DFT results

| compound | system | method | remark | result |
|---|---|---|---|---|
| solid Co(C15H26P)(CO) (C15H26P has SMILES CCP(CC)CC[c-]1c(C)c(C)c(C)c1C) | crystal type: molecular, space group: P212121, formula units per primitive cell: 4 | r2SCAN-D4//rev-vdW-DF2 | the same calculation in rev-vdW-DF2 missed its lab check on differences between like compounds | static sublimation energy (no vibrations) 106.8 kJ/mol; sublimation enthalpy at 298 K (estimated as the static energy minus 2RT) 101.8 kJ/mol; D4 dispersion part of the static sublimation energy 70.2 kJ/mol |
| solid Ta(C5Me5)(CH2tBu)2(NtBu) (CH2tBu has SMILES CC(C)(C)[CH2-]) | molecular crystal, space group P21/c, 4 formula units per primitive cell | rev-vdW-DF2 | this method missed its lab check on differences between like compounds; this functional's sublimation energies depend on the pseudopotentials | static sublimation energy (no vibrations) 139.3 kJ/mol; sublimation enthalpy at 298 K (estimated as the static energy minus 2RT) 134.4 kJ/mol; energy to separate the crystal into unrelaxed molecules 142.6 kJ/mol; energy change of a free molecule on relaxing from its shape in the crystal -3.3 kJ/mol |
| solid Zr(C9H13)(C5H5)Cl2 (C9H13 has SMILES CCCCc1ccc[cH-]1) | molecular crystal, space group Pna21, 4 formula units per primitive cell | r2SCAN+rVV10//rev-vdW-DF2 | the same calculation in rev-vdW-DF2 missed its lab check on differences between like compounds | static sublimation energy (no vibrations) 131.0 kJ/mol; sublimation enthalpy at 298 K (estimated as the static energy minus 2RT) 126.0 kJ/mol |
| solid Ni(C12H28NP2STe)2 (C12H28NP2STe has SMILES CC(C)P(=S)(N=P([Te-])(C(C)C)C(C)C)C(C)C) | molecular crystal, space group P1̄, Z = 1 in the primitive cell | PBE0-D4//rev-vdW-DF2 | the same calculation in rev-vdW-DF2 missed its lab check on differences between like compounds | static sublimation energy (no vibrations) 200.3 kJ/mol; sublimation enthalpy at 298 K 197.5 kJ/mol; D4 dispersion part of the static sublimation energy 221.3 kJ/mol |
| solid Zr(C9H20N3)2Cl2 (C9H20N3 has SMILES CCN=C([N-]C(C)(C)C)N(C)C) | ordered model of a disordered molecular solid, P21/c symmetry, primitive-cell Z = 4 | rev-vdW-DF2 | this method missed its lab check on differences between like compounds; this functional's sublimation energies depend on the pseudopotentials | static sublimation energy (no vibrations) 161.3 kJ/mol; sublimation enthalpy at 298 K (estimated as the static energy minus 2RT) 156.3 kJ/mol; energy to separate the crystal into unrelaxed molecules 171.8 kJ/mol; energy change of a free molecule on relaxing from its shape in the crystal -10.5 kJ/mol |
| solid Rh(cod)(C5H6B) (C5H6B has SMILES B1C=CC=C[CH-]1) | ordered model of a disordered molecular solid, P21/c symmetry, primitive-cell Z = 4 | PBE0-D4//rev-vdW-DF2 | the same calculation in rev-vdW-DF2 missed its lab check on differences between like compounds; the crystal's bond lengths may be wrong, to judge by measurements | static sublimation energy (no vibrations) 92.7 kJ/mol; sublimation enthalpy at 298 K (estimated as the static energy minus 2RT) 87.7 kJ/mol; D4 dispersion part of the static sublimation energy 104.1 kJ/mol |
| vaporization of 1/2 W₂Cl₁₀(s) as WCl₅(g) | hypothetical molecular solid isotypic with the molybdenum analogue, P1̄, Z(primitive) = 1 | rev-vdW-DF2 | this method missed its lab check on differences between like compounds; the crystal's electronic state is unsure; this functional's sublimation energies depend on the pseudopotentials | static sublimation energy (no vibrations) 107.8 kJ/mol; sublimation enthalpy at 298 K 102.8 kJ/mol |
| solid Ga(C6H15N)Br3 (C6H15N has SMILES CCN(CC)CC) | molecular crystal, space group Pna21, 4 formula units per primitive cell, hypothetical packing copied from the Al analogue, an ordered model of a disordered crystal | r2SCAN+rVV10//rev-vdW-DF2 | the same calculation in rev-vdW-DF2 missed its lab check on differences between like compounds | static sublimation energy (no vibrations) 117.4 kJ/mol; sublimation enthalpy at 298 K (estimated as the static energy minus 2RT) 112.4 kJ/mol |
| solid Ta(dmamp)2(NtBu)Cl | molecular solid, P21/c, 4 f.u. per primitive cell | rev-vdW-DF2 | this method missed its lab check on differences between like compounds; this functional's sublimation energies depend on the pseudopotentials | static sublimation energy (no vibrations) 124.9 kJ/mol; sublimation enthalpy at 298 K (estimated as the static energy minus 2RT) 119.9 kJ/mol; energy to separate the crystal into unrelaxed molecules 130.9 kJ/mol; energy change of a free molecule on relaxing from its shape in the crystal -6.0 kJ/mol |
| the sublimation Al2(C8H15N2)2(Me)4(s) → Al2(C8H15N2)2(Me)4(g) (C8H15N2 has SMILES CC(C)(C)N=C1CCC[N-]1) | molecular crystal, space group P21/c, 4 formula units per primitive cell | r2SCAN+rVV10//rev-vdW-DF2 | the same calculation in rev-vdW-DF2 missed its lab check on differences between like compounds | static sublimation energy (no vibrations) 151.6 kJ/mol; sublimation enthalpy at 298 K (estimated as the static energy minus 2RT) 146.6 kJ/mol |
| sublimation Ga2(tBu)4(CH5N2)2(s) → Ga2(tBu)4(CH5N2)2(g) (CH5N2 has SMILES CN[NH-]) | molecular solid, P21/c, 4 f.u. per primitive cell | r2SCAN-D4//rev-vdW-DF2 | the same calculation in rev-vdW-DF2 missed its lab check on differences between like compounds | static sublimation energy (no vibrations) 129.4 kJ/mol; sublimation enthalpy at 298 K (estimated as the static energy minus 2RT) 124.5 kJ/mol; D4 dispersion part of the static sublimation energy 86.9 kJ/mol |
| sublimation Al2(C9H10NO)2(Me)4(s) → Al2(C9H10NO)2(Me)4(g) (C9H10NO has SMILES [O-]C1CCCc2cccnc21) | molecular crystal, space group C2, 1 formula unit per primitive cell, an ordered model of a disordered crystal | PBE0-D4//rev-vdW-DF2 | the same calculation in rev-vdW-DF2 missed its lab check on differences between like compounds | static sublimation energy (no vibrations) 163.9 kJ/mol; sublimation enthalpy at 298 K (estimated as the static energy minus 2RT) 158.9 kJ/mol; D4 dispersion part of the static sublimation energy 163.5 kJ/mol |
| solid Y(iPr-guan)3 | molecular crystal, space group P-1, 2 formula units per primitive cell | r2SCAN-D4//rev-vdW-DF2 | the same calculation in rev-vdW-DF2 missed its lab check on differences between like compounds | static sublimation energy (no vibrations) 132.1 kJ/mol; sublimation enthalpy at 298 K 128.7 kJ/mol; D4 dispersion part of the static sublimation energy 100.1 kJ/mol |
| solid C3H12BN (SMILES [BH3-][N+](C)(C)C) | molecular crystal, space group R3m, 1 formula unit per primitive cell | rev-vdW-DF2 | this method missed its lab check on differences between like compounds; this functional's sublimation energies depend on the pseudopotentials | static sublimation energy (no vibrations) 74.3 kJ/mol; sublimation enthalpy at 298 K 68.6 kJ/mol; energy to separate the crystal into unrelaxed molecules 75.3 kJ/mol; energy change of a free molecule on relaxing from its shape in the crystal -1.0 kJ/mol |
| Sn(C₁₄H₂₂N₂)(cr) | molecular crystal, space group Cmcm, 2 formula units per primitive cell | PBE0-D4//rev-vdW-DF2 | the same calculation in rev-vdW-DF2 missed its lab check on differences between like compounds | static sublimation energy (no vibrations) 117.0 kJ/mol; sublimation enthalpy at 298 K 114.1 kJ/mol; D4 dispersion part of the static sublimation energy 121.4 kJ/mol |
| solid C2H4Cl6Ge2 (SMILES [Cl][Ge]([Cl])([Cl])[CH2][CH2][Ge]([Cl])([Cl])[Cl]) | molecular crystal, space group P21/c, 2 formula units per primitive cell, hypothetical packing copied from the Si analogue | rev-vdW-DF2 | this method missed its lab check on differences between like compounds; this functional's sublimation energies depend on the pseudopotentials | static sublimation energy (no vibrations) 91.6 kJ/mol; sublimation enthalpy at 298 K 87.0 kJ/mol; energy to separate the crystal into unrelaxed molecules 93.8 kJ/mol; energy change of a free molecule on relaxing from its shape in the crystal -2.2 kJ/mol |